Simulation summary

crystal & case & functional & remark & initial-state contribution to the In 1s binding energy shift from the average over In atoms in the defect-free film [eV] & In 1s binding energy shift without final-state effects, relative to the same atom in the absence of the defect [eV] \\
\hline
amorphous In-Zn oxide (In:Zn = 2:1) & In atom (bonded to 5 O; to 6 O without the defect; 2.49 Å from the defect) at an O vacancy (charge 0; the missing O was bonded to 4 In; nearest metals In at 2.0 Å, In at 2.0 Å, In at 2.5 Å, In at 2.6 Å and In at 3.3 Å) & DFT-r2SCAN & not checked against measurements; a learned potential made the glass; it may ionize in a larger cell; includes a lasting rearrangement of the glass; with the core hole its sign may differ & 0.24 & 0.28 \\
a-In-Zn-O (cation ratio In:Zn = 5:1) & In atom (bonded to 6 O; 3.64 Å from the defect) at an O vacancy holding two H (charge +2; as one H on metal and a hydroxyl; the missing O was bonded to 2 In and 1 Zn; nearest metals Zn at 1.9 Å, In at 2.3 Å, In at 2.5 Å, Zn at 2.7 Å and In at 3.4 Å) & DFT-r2SCAN & not checked against measurements; a learned potential made the glass; without the cell's charged background, about 0.2 eV higher per unit of positive charge; with the core hole its sign may differ & 0.04 & 0.15 \\
a-In-Ga-O (cation ratio In:Ga = 1:2) & In atom (bonded to 5 O; 3.53 Å from the defect) at interstitial H (charge -1; as H on metal; nearest metals Ga at 1.5 Å, Ga at 2.8 Å, Ga at 3.0 Å, Ga at 3.3 Å and In at 3.4 Å) & DFT-r2SCAN & not checked against measurements; a learned potential made the glass; usually not the lowest form at this charge; without the cell's charged background, about 0.2 eV higher per unit of positive charge; with the core hole its sign may differ & -0.23 & -0.17 \\
In-Ga-Zn oxide (amorphous, 4:1:1 metal atomic ratio) & In atom (bonded to 6 O; to 7 O without the defect; 3.49 Å from the defect) at interstitial H (charge -1; as H on metal; nearest metals In at 1.9 Å, In at 2.0 Å, In at 2.7 Å, In at 2.9 Å and In at 3.5 Å) & DFT-r2SCAN & not checked against measurements; a learned potential made the glass; usually not the lowest form at this charge; without the cell's charged background, about 0.2 eV higher per unit of positive charge; with the core hole its sign may differ & -0.09 & 0.02 \\
a-In-Ga-O (cation ratio In:Ga = 3:1) & In atom (bonded to 6 O; to 5 O without the defect; 3.62 Å from the defect) at an O vacancy with one H 3.2 Å away (charge -1; as H on metal; the missing O was bonded to 4 In; the metals nearest to the vacant site are In at 1.8 Å, In at 1.8 Å, In at 2.4 Å, In at 3.8 Å and In at 3.8 Å) & DFT-r2SCAN & not checked against measurements; a learned potential made the glass; metals trap two of the electrons, and in HSE06 such forms are almost never as stable as charge +1; without the cell's charged background, about 0.2 eV higher per unit of positive charge; with the core hole its sign may differ & -0.59 & -0.70 \\
a-In-Ga-O (cation ratio In:Ga = 2:1) & In atom (bonded to 5 O and 1 H; to 6 O without the defect; 2.19 Å from the defect) at interstitial H (charge -1; as H on metal; nearest metals Ga at 1.7 Å, In at 2.2 Å, In at 2.8 Å, Ga at 2.9 Å and Ga at 3.1 Å) & DFT-r2SCAN & not checked against measurements; a learned potential made the glass; the structure isn't a minimum in HSE06; usually not the lowest form at this charge; without the cell's charged background, about 0.2 eV higher per unit of positive charge; with the core hole its sign may differ & 0.12 & 0.56 \\
In-Ga-Zn oxide (amorphous, 2:1:2 metal atomic ratio) & In atom (bonded to 6 O; to 5 O without the defect; 3.75 Å from the defect) at interstitial H (charge -1; as H on metal; nearest metals Zn at 1.7 Å, Zn at 1.7 Å, In at 3.2 Å, In at 3.2 Å and Zn at 3.5 Å) & DFT-r2SCAN & not checked against measurements; a learned potential made the glass; usually not the lowest form at this charge; without the cell's charged background, about 0.2 eV higher per unit of positive charge; with the core hole its sign may differ & 0.07 & -0.04 \\
In-Ga-Zn oxide (amorphous, 1:3:2 metal atomic ratio) & In atom (bonded to 5 O and 1 H; to 5 O without the defect; 1.97 Å from the defect) at interstitial H (charge -1; as H on metal; nearest metals Zn at 1.8 Å, In at 2.0 Å, Zn at 2.6 Å, Ga at 2.8 Å and Ga at 2.9 Å) & DFT-r2SCAN & not checked against measurements; a learned potential made the glass; usually not the lowest form at this charge; without the cell's charged background, about 0.2 eV higher per unit of positive charge; with the core hole its sign may differ & -0.07 & -0.23 \\
In-Ga-Zn oxide (amorphous, 3:1:1 metal atomic ratio) & In atom (bonded to 5 O; 3.13 Å from the defect) at interstitial H (charge +1; as a hydroxyl; nearest metals Zn at 2.3 Å, Zn at 2.5 Å, In at 2.6 Å, In at 2.8 Å and In at 2.8 Å) & DFT-r2SCAN & not checked against measurements; a learned potential made the glass; includes a lasting rearrangement of the glass; without the cell's charged background, about 0.2 eV higher per unit of positive charge; with the core hole its sign may differ & -0.01 & -0.15 \\
a-In-Ga-O (cation ratio In:Ga = 1:1) & In atom (bonded to 5 O; to 6 O without the defect; 2.31 Å from the defect) at an O vacancy holding one H (charge +1; as H on metal; the missing O was bonded to 1 In and 2 Ga; nearest metals Ga at 1.9 Å, In at 2.3 Å, Ga at 2.8 Å, In at 3.5 Å and In at 3.6 Å) & DFT-r2SCAN & not checked against measurements; a learned potential made the glass; without the cell's charged background, about 0.2 eV higher per unit of positive charge; with the core hole its sign may differ & 0.07 & 0.03 \\
In-Ga-Zn oxide (amorphous, 2:1:3 metal atomic ratio) & In atom (bonded to 5 O; to 6 O without the defect; 3.85 Å from the defect) at an O vacancy (charge +2; the missing O was bonded to 1 Ga and 3 Zn; nearest metals Zn at 2.3 Å, Zn at 2.4 Å, Zn at 2.6 Å, Ga at 3.0 Å and Zn at 3.4 Å) & DFT-r2SCAN & not checked against measurements; a learned potential made the glass; without the cell's charged background, about 0.2 eV higher per unit of positive charge; with the core hole its sign may differ & -0.23 & 0.01 \\